Calculated properties

We ran r²SCAN on the AlB2-type CaSi$_{2}$(10$\bar{1}$1) surface (remark: on (10−11), next to Ca and Si) and found that its r²SCAN barrier height ΔE‡ for dissociating adsorbed H$_{2}$ is 0.73 eV, its H$_{2}$ dissociation barrier starting from the gas-phase molecule at the r2SCAN level is 0.624 eV, its r²SCAN co-adsorption energy of adjacent H$_{2}$ fragments is -0.26 eV and its transition-state (TS) energy for H$_{2}$ splitting at the r2SCAN level is 0.62 eV.
When the PrNi(010) surface in Cmcm, no. 63 is calculated with r²SCAN, the r2SCAN energy change on adsorption of NH$_{3}$ without dissociation is -0.66 eV.
We ran r²SCAN on FeCo6Zn3 in P21/m and found that its E$_{f}$ is -0.01 eV/atom.
When Ag$_{2}$InGaO$_{4}$ in C2/m, no. 12 is calculated with r²SCAN, the magnetic moment per atom is 0.00 Bohr magnetons per atom.
We ran r²SCAN+U on the (01-12) surface of CaTiMo(PO4)3 in R3c and found that its surface energy per unit area is 0.86 J/m^2.
When TiCu$_{2}$P in I4$_{1}$/amd, no. 141 is calculated with r²SCAN, the E$_{f}$ is -0.63 eV/atom.
We ran r²SCAN+rVV10 on the B82-Zr$_{2}$Al(21$\bar{3}$0) surface and found that its surface energy per unit area is 2.09 J/m^2.
We ran r²SCAN on MgBe$_{2}$Te$_{3}$ in Cc, no. 9 and found that its magnetic moment per atom is 0.00 Bohr magnetons per atom.